{"formula": "zinc-blende indium arsenide", "xc": "AFQMC on cohesion (with the RPA's size correction)", "atomisation energy per atom calculated with AFQMC [eV per atom]": 3.11, "ratio of the correlation contribution to the total cohesive energy [%]": 50.5, "measured": "cohesive energy 3.1 eV per atom (298 K)"}
{"formula": "sigma-nickel pyrophosphate", "xc": "r2SCAN+U+rVV10", "magnetization M [μB/atom]": 0.0}
{"formula": "Ba2VSi2O8", "sg": "P4bm", "xc": "DFT-r2SCAN", "volumetric mass density [g/cm3]": 4.48, "decomposition energy (negative if stable) [meV/atom]": -7, "cohesive energy (E_coh) [eV per atom]": 6.28}
{"formula": "FeIrO4", "sg": "I41md", "case": "(110) surface", "xc": "DFT-r2SCAN", "surface energy [J m⁻²]": 1.6}
{"formula": "Cu2GaBO4", "sg": "I-4", "xc": "DFT-r2SCAN", "volumetric mass density [g/cm3]": 5.78, "decomposition energy (negative if stable) [meV/atom]": 183, "cohesive energy (E_coh) [eV per atom]": 5.01}
{"formula": "MgHg2CdTe4", "sg": "I-42m", "xc": "HSE06 with spin-orbit coupling", "theoretical band gap [eV]": 0.8}
{"formula": "juangodoyite Na2Cu(CO3)2", "sg": "P21/c", "xc": "r2SCAN+U", "spin-spiral energy gain over the lowest collinear state [meV per magnetic atom]": 0.0, "deviation from collinearity of the nearest mutually rotated spins in the spin spiral [°]": 0.00, "twist rate of the spin spiral [° per nm]": 0}
{"formula": "Ga8O5(BO4)(BO3)3", "sg": "Cm", "case": "(10-1) surface plane", "xc": "DFT-r2SCAN", "surface energy [J m⁻²]": 1.0}